Calculated properties

(11-20)-oriented TaWCN surface [P-6m2], 5.8 Å slab by r2SCAN meta-GGA => average nearest-neighbor distance ⟨d_NN⟩ 2.085 Å, height difference between the highest and lowest nuclei in the film 4.288 Å, shortest interatomic distance d_min 2.006 Å
(11-20)-oriented CoAg2Al2 surface [R3m], 7.0 Å slab by r2SCAN meta-GGA => average nearest-neighbor distance ⟨d_NN⟩ 2.583 Å, height difference between the highest and lowest nuclei in the film 5.929 Å, shortest interatomic distance d_min 2.279 Å
(010)-oriented LiInF3 surface [P-1], 9.5 Å slab by DFT (PBEsol) => average nearest-neighbor distance ⟨d_NN⟩ 1.945 Å, height difference between the highest and lowest nuclei in the film 9.391 Å, shortest interatomic distance d_min 1.828 Å
(110)-oriented Y4ScCu5 surface [P4/mmm], 9.6 Å slab by r2SCAN meta-GGA => average nearest-neighbor distance ⟨d_NN⟩ 2.758 Å, height difference between the highest and lowest nuclei in the film 7.550 Å, shortest interatomic distance d_min 2.593 Å
Ag8Zn2Ga, (001)-oriented film, ca. 12 Å thick, in the ordered crystal's own setting, outermost Ag sites occupied by Au by DFT (PBEsol) => average nearest-neighbor distance ⟨d_NN⟩ 2.688 Å, distance between the outermost atomic planes 10.99 Å, separation between a replacement atom and the closest atom in the rest of the thin film 2.581 Å
(100)-oriented Cd2Zn3S3Se2 surface [Imm2], 4.0 Å slab by HSE06 hybrid DFT => average nearest-neighbor distance ⟨d_NN⟩ 2.341 Å, height difference between the highest and lowest nuclei in the film 3.036 Å, shortest interatomic distance d_min 2.251 Å
(100)-oriented MoPtNi2 surface [I-4m2], 3.6 Å slab by r2SCAN meta-GGA => average nearest-neighbor distance ⟨d_NN⟩ 2.433 Å, height difference between the highest and lowest nuclei in the film 2.186 Å, shortest interatomic distance d_min 2.385 Å
ScZr2Zn5 [I4/mmm], (100) surface, 11.1 Å film by r2SCAN meta-GGA => average nearest-neighbor distance ⟨d_NN⟩ 2.717 Å, height difference between the highest and lowest nuclei in the film 9.330 Å, shortest interatomic distance d_min 2.625 Å
(110)-oriented Hf5CN4 surface [I4/mmm], 9.0 Å slab by r2SCAN meta-GGA => average nearest-neighbor distance ⟨d_NN⟩ 2.169 Å, height difference between the highest and lowest nuclei in the film 7.080 Å, shortest interatomic distance d_min 2.053 Å
V2IrC, (11-20)-oriented film, ca. 7 Å thick, in the ordered crystal's own setting, outermost Ir sites occupied by Cu by DFT (PBEsol) => average nearest-neighbor distance ⟨d_NN⟩ 2.083 Å, distance between the outermost atomic planes 5.817 Å, separation between a replacement atom and the closest atom in the rest of the thin film 2.513 Å
V2AuS4 [Imm2], (100) surface, 4.7 Å film by r2SCAN meta-GGA => average nearest-neighbor distance ⟨d_NN⟩ 2.224 Å, height difference between the highest and lowest nuclei in the film 3.566 Å, shortest interatomic distance d_min 2.119 Å
(11-20)-oriented Pb2STe surface [R3m], 6.4 Å slab by HSE06 hybrid DFT => average nearest-neighbor distance ⟨d_NN⟩ 2.783 Å, height difference between the highest and lowest nuclei in the film 4.590 Å, shortest interatomic distance d_min 2.616 Å
(11-20)-oriented Sr3NBi surface [P6_3/mmc], 7.2 Å slab by r2SCAN meta-GGA => average nearest-neighbor distance ⟨d_NN⟩ 2.673 Å, height difference between the highest and lowest nuclei in the film 6.340 Å, shortest interatomic distance d_min 2.402 Å
(010)-oriented Cs2Cd2OSe2 surface [C2/m], 6.5 Å slab by HSE06 hybrid DFT => average nearest-neighbor distance ⟨d_NN⟩ 2.496 Å, height difference between the highest and lowest nuclei in the film 4.806 Å, shortest interatomic distance d_min 2.024 Å
(100)-oriented ScCuSe2 surface [C2/m], 12.5 Å slab by HSE06 hybrid DFT => average nearest-neighbor distance ⟨d_NN⟩ 2.469 Å, height difference between the highest and lowest nuclei in the film 10.37 Å, shortest interatomic distance d_min 2.340 Å
(001)-oriented scheelite-type SrZnF4 surface, 5.8 Å slab by HSE06 hybrid DFT => average nearest-neighbor distance ⟨d_NN⟩ 2.004 Å, height difference between the highest and lowest nuclei in the film 4.785 Å, shortest interatomic distance d_min 1.900 Å
(010)-oriented Ru2Co2NiAl5 surface [Amm2], 8.1 Å slab by r2SCAN meta-GGA => average nearest-neighbor distance ⟨d_NN⟩ 2.490 Å, height difference between the highest and lowest nuclei in the film 6.284 Å, shortest interatomic distance d_min 2.434 Å
(001)-oriented Fe2Pd8Sb surface [C2/m], 11.8 Å slab by r2SCAN meta-GGA => average nearest-neighbor distance ⟨d_NN⟩ 2.594 Å, height difference between the highest and lowest nuclei in the film 11.04 Å, shortest interatomic distance d_min 2.474 Å
Pt2In3, (0001) film, about 11 Å thick, with Sn for the outermost In by DFT (PBEsol) => average nearest-neighbor distance ⟨d_NN⟩ 2.763 Å, distance between the outermost atomic planes 9.520 Å, separation between a replacement atom and the closest atom in the rest of the thin film 2.833 Å
Ti8N3O2 [C2/m], (110) surface, 5.0 Å film by DFT (PBEsol) => average nearest-neighbor distance ⟨d_NN⟩ 1.988 Å, height difference between the highest and lowest nuclei in the film 3.367 Å, shortest interatomic distance d_min 1.925 Å
WCr8 [I4/mmm], (110) surface, 6.1 Å film by r2SCAN meta-GGA => average nearest-neighbor distance ⟨d_NN⟩ 2.432 Å, height difference between the highest and lowest nuclei in the film 4.087 Å, shortest interatomic distance d_min 2.391 Å
(100)-oriented BaPt2As2 surface [I4/mmm], 8.9 Å slab by r2SCAN meta-GGA => average nearest-neighbor distance ⟨d_NN⟩ 2.661 Å, height difference between the highest and lowest nuclei in the film 7.106 Å, shortest interatomic distance d_min 2.425 Å
TaWN [P4/nmm], (100) surface, 4.6 Å film by r2SCAN meta-GGA => average nearest-neighbor distance ⟨d_NN⟩ 2.045 Å, height difference between the highest and lowest nuclei in the film 3.085 Å, shortest interatomic distance d_min 1.981 Å
Ti3GaAl2, (100)-oriented film, ~8 Å thick ({112} of the parent tetragonal lattice), outermost Al replaced by Ge by DFT (PBEsol) => average nearest-neighbor distance ⟨d_NN⟩ 2.751 Å, distance between the outermost atomic planes 7.054 Å, separation between a replacement atom and the closest atom in the rest of the thin film 2.793 Å
(101)-oriented Ru2PtAl3 surface [P4/mmm], 8.6 Å slab by r2SCAN meta-GGA => average nearest-neighbor distance ⟨d_NN⟩ 2.497 Å, height difference between the highest and lowest nuclei in the film 7.314 Å, shortest interatomic distance d_min 2.444 Å
CrRh2, (10-10)-oriented film, thickness of about 12 Å, with substitution of the outermost Rh by Pt by DFT (PBEsol) => average nearest-neighbor distance ⟨d_NN⟩ 2.504 Å, distance between the outermost atomic planes 10.62 Å, separation between a replacement atom and the closest atom in the rest of the thin film 2.551 Å
(10-10)-oriented MgScS2 surface [R-3m], 10.4 Å slab by r2SCAN meta-GGA => average nearest-neighbor distance ⟨d_NN⟩ 2.510 Å, height difference between the highest and lowest nuclei in the film 9.802 Å, shortest interatomic distance d_min 2.384 Å
Ta2Rh [I4/mcm], (100) surface, 12.5 Å film by r2SCAN meta-GGA => average nearest-neighbor distance ⟨d_NN⟩ 2.638 Å, height difference between the highest and lowest nuclei in the film 10.61 Å, shortest interatomic distance d_min 2.588 Å
AgSnCrSe3 [Cmcm], (010) surface, 7.2 Å film by DFT (PBEsol) => average nearest-neighbor distance ⟨d_NN⟩ 2.514 Å, height difference between the highest and lowest nuclei in the film 5.194 Å, shortest interatomic distance d_min 2.418 Å
SbSe2 [C2/m], 2D slab, 2 ML by HSE06+D3 => average nearest-neighbor distance ⟨d_NN⟩ 2.492 Å, distance between the outermost atomic planes 8.428 Å, average layer spacing d_avg 5.316 Å
VSe2 [P-6m2], 2D slab, 3 ML by r2SCAN+D3(BJ) => average nearest-neighbor distance ⟨d_NN⟩ 2.488 Å, distance between the outermost atomic planes 15.85 Å, average layer spacing d_avg 6.345 Å
(11-20)-oriented Sr3SSe2 surface [P-3m1], 6.5 Å slab by HSE06 hybrid DFT => average nearest-neighbor distance ⟨d_NN⟩ 3.020 Å, height difference between the highest and lowest nuclei in the film 4.457 Å, shortest interatomic distance d_min 2.948 Å